TiRhAl2 (space group P4/mmm) was studied in DFT-PBEsol, where its resistivity at 300 K equals 24 μΩ cm. AuCu3-type LuPt3 was studied in DFT-PBEsol, where its resistivity at 300 K equals 14 μΩ cm.